We ran r2SCAN with half a core hole on an O atom (of a hydroxyl; neighbours Ga at 2.12 Å (which has 5 O), In at 2.23 Å (5 O), In at 2.25 Å (5 O); H at 0.989 Å; 0.99 Å from the defect) at interstitial H (charge +1; as a hydroxyl; nearest metals In at 2.4 Å, Ga at 2.6 Å, In at 2.7 Å, In at 2.9 Å and Ga at 3.2 Å) in amorphous oxide of In and Ga in the atomic ratio 3:1 (remark: such values missed their lab check; a learned potential made the glass) and found that its O K-edge XAS onset shift vs. the same atom in the defect-free structure is 1.99 eV and its centre-of-gravity shift of the O K-edge absorption spectrum with respect to the same atom in the defect-free cell is 1.19 eV.

We ran LAK with a full core hole on r2SCAN geometries on an O atom (neighbours Ga at 1.79 Å (which has 4 O), In at 2.09 Å (5 O), In at 2.21 Å (4 O); 2.82 Å from the defect) at an O vacancy (charge 0; the missing O was bonded to 1 In, 1 Ga and 1 Zn; nearest metals In at 1.5 Å, Zn at 1.7 Å, Ga at 2.7 Å, Zn at 2.9 Å and Zn at 3.5 Å) in a-InGaZnO₄ (low density, 4.75 g/cc) (remark: such values missed their lab check; a learned potential made the glass; includes a lasting rearrangement of the glass) and found that its O K-edge XAS onset shift vs. the same atom in the defect-free structure is -0.44 eV and its centre-of-gravity shift of the O K-edge absorption spectrum with respect to the same atom in the defect-free cell is -0.04 eV.

We ran r2SCAN with half a core hole on an O atom (of a hydroxyl; neighbours In at 2.18 Å (which has 6 O), Zn at 2.20 Å (6 O), In at 2.25 Å (6 O); H at 0.978 Å; 0.98 Å from the defect) at interstitial H (charge +1; as a hydroxyl; nearest metals In at 2.6 Å, Zn at 2.6 Å, In at 2.6 Å, In at 2.6 Å and In at 2.7 Å) in amorphous 5:1:3 indium-gallium-zinc oxide (remark: such values missed their lab check; a learned potential made the glass) and found that its O K-edge XAS onset shift vs. the same atom in the defect-free structure is 2.35 eV and its centre-of-gravity shift of the O K-edge absorption spectrum with respect to the same atom in the defect-free cell is 1.46 eV.

When an O atom (neighbours Ga at 1.96 Å (which has 5 O), Zn at 1.97 Å (4 O), Zn at 1.98 Å (5 O), Zn at 2.06 Å (4 O); 3.55 Å from the defect) at an O vacancy (charge 0; the missing O was bonded to 1 In, 1 Ga and 2 Zn; nearest metals Ga at 1.4 Å, Zn at 1.4 Å, In at 2.5 Å, Zn at 2.7 Å and Zn at 3.4 Å) in amorphous 1:3:2 indium-gallium-zinc oxide is calculated with r2SCAN with a full core hole (remark: such values missed their lab check; a learned potential made the glass), the O K-edge XAS onset shift vs. the same atom in the defect-free structure is 0.02 eV and the centre-of-gravity shift of the O K-edge absorption spectrum with respect to the same atom in the defect-free cell is 0.15 eV.